Computed values

Calculations on the gas-phase dissociative electron attachment e⁻ + Hguan → (CH3)2CHNHC(N(CH3)2)NC(CH3)2⁻ + H (parent molecule: N,N'-diisopropyl-N'',N''-dimethylguanidine) with B2GP-PLYP-D3(BJ)//ωB97X-D3(BJ) (remark: not checked against measurements) yield a thermodynamic energy threshold E_thr at 0 K of 3.65 eV.
With PBE0-D3(BJ)//ωB97X-D3(BJ), we obtain for the gas-phase electron-impact dissociative ionization GeOF + e⁻ → F⁺ + GeO + 2e⁻ (remark: not checked against measurements) a thermodynamic energy threshold E_thr at 0 K of 20.12 eV.
With CCSD(T)//ωB97X-D3(BJ), we obtain for the dissociative attachment process e + IrCl3 → Cl⁻ + IrCl2 in the gas phase (remark: not checked against measurements) a thermodynamic energy threshold E_thr at 0 K of -1.13 eV.
Calculations on the gas-phase dissociative ionization e⁻ + Ni(CO)3(NMe3) → Ni(CO)3 + NMe3⁺ + 2 e⁻ with r²SCAN-D4//ωB97X-D3(BJ) (remark: not checked against measurements) yield a thermodynamic energy threshold E_thr at 0 K of 8.41 eV.
With PBE0-D3(BJ)//ωB97X-D3(BJ), we obtain for the gas-phase dissociative ionization e⁻ + AlH(nPr) → Al(nPr) + H⁺ + 2 e⁻ (remark: not checked against measurements) a thermodynamic energy threshold E_thr at 0 K of 15.70 eV.
Calculations on the gas-phase dissociative electron attachment e⁻ + Si(NH2)(NMe2)3 → Si(NMe2)3⁻ + NH2 with r²SCAN-D4//ωB97X-D3(BJ) (remark: not checked against measurements) yield a thermodynamic energy threshold E_thr at 0 K of 3.52 eV.
Calculations on the gas-phase ion-pair formation e⁻ + AlCl2(OMe) → AlCl(OMe)⁺ + Cl⁻ + e⁻ with PBE0-D3(BJ)//ωB97X-D3(BJ) (remark: not checked against measurements) yield a thermodynamic energy threshold E_thr at 0 K of 8.81 eV.
Calculations on the gas-phase ion-pair dissociation e⁻ + SiF3Br → SiF2Br⁺ + F⁻ + e⁻ with ωB97M-V//ωB97X-D3(BJ) (remark: not checked against measurements) yield a thermodynamic energy threshold E_thr at 0 K of 11.79 eV.